formula	system	functional	remark	result
gaseous Cr(CO)4(NH3)⁺	quartet, cation of: amminetetracarbonylchromium	ωB97X-D3(BJ)	a ground state's spin is unsure	q_Hirshfeld(Cr) 0.34 e; Hirshfeld charge q(CO) of each carbonyl ligand 0.10 e; Hirshfeld charge on the NH3 ligand 0.28 e; net Hirshfeld spin population at the Cr site 2.67; Hirshfeld spin per CO 0.07; net Hirshfeld spin of the NH3 fragment 0.07
gaseous Cr(CO)5(NH3)⁺	doublet, cation of: amminepentacarbonylchromium	ωB97X-D3(BJ)	-	q_Hirshfeld(Cr) 0.30 e; minimum Hirshfeld charge on a single CO ligand 0.08 e; most positive Hirshfeld fragment charge of any coordinated CO 0.10 e; Hirshfeld charge on the NH3 ligand 0.29 e; net Hirshfeld spin population at the Cr site 0.89; lowest Hirshfeld ligand spin population ρ_s(CO) 0.01
gaseous Cr(C2H4)(CO)4⁻	doublet, anion of: tetracarbonyl(ethylene)chromium	ωB97X-D3(BJ)	-	q_Hirshfeld(Cr) 0.18 e; Hirshfeld group charge of the ethene (C2H4) moiety -0.27 e; minimum Hirshfeld charge on a single CO ligand -0.26 e; most positive Hirshfeld fragment charge of any coordinated CO -0.20 e; net Hirshfeld spin population at the Cr site 0.38; Hirshfeld spin population on the coordinated ethylene 0.20
gaseous CrO2(OEt)2	name: diethoxodioxochromium	ωB97X-D3(BJ)	-	q_Hirshfeld(Cr) 0.78 e; Hirshfeld atomic charge of each terminal O bound to the Cr centre -0.30 e; Hirshfeld charge on each ethoxo ligand -0.09 e
gaseous Cr(CO)5(SMe2)⁺	doublet, cation of: pentacarbonyl(dimethyl sulfide)chromium	ωB97X-D3(BJ)	-	q_Hirshfeld(Cr) 0.25 e; minimum Hirshfeld charge on a single CO ligand 0.02 e; most positive Hirshfeld fragment charge of any coordinated CO 0.13 e; q_Hirshfeld(SMe₂) 0.37 e; net Hirshfeld spin population at the Cr site 0.88; lowest Hirshfeld ligand spin population ρ_s(CO) -0.03